Calculated properties

SrSc4Ag5 (P4/mmm) by r2SCAN meta-GGA => worst-axis ρ_0λ 29.0 ×10⁻¹⁶ Ω m²
GaTeI (Pmn21) by r2SCAN+rVV10 => theoretical band gap E_g 1.76 eV
SrLa2Rh2 (C2/m) by r2SCAN meta-GGA => plasma frequency ω_p 2.35 eV, √⟨v_F²⟩ 3.15 ×10⁵ m/s, ρ·λ 30.9 ×10⁻¹⁶ Ω m², ω_p,min 1.84 eV, maximum plasma frequency 2.58 eV, ρλ product along the best axis 26.0 ×10⁻¹⁶ Ω m²
Fe2RhIr6 (P-1) by r2SCAN meta-GGA => worst-axis ρ_0λ 16.6 ×10⁻¹⁶ Ω m²